Calculated properties

Task: estimate the HSE06-D3(BJ)//r2SCAN+rVV10 result for the etch step (*Ge)2(*SiCl)GeCl + HCl(g) → (*Ge)2GeCl2 + *SiHCl (HCl breaking the Ge-Si dimer bond) on Cl-covered Si0.5Ge0.5(100) surface (2×1, 1 Cl on each dimer atom) (central Ge, starting bonds to Cl/Ge/Ge/Si = 2.16/2.44/2.45/2.47 Å, dissociation of the 2.47 Å bond, 1.22 nm² per cell) (remark: r2SCAN+rVV10 missed its lab check on barriers; one random arrangement of the alloy).
Answer: activation energy from the adsorbed state 1.81 eV, transition-state energy minus the sum of the isolated reactant energies 1.63 eV, ΔE‡_rev 1.53 eV and overall E_a (max. rise from any state to a later state) 1.81 eV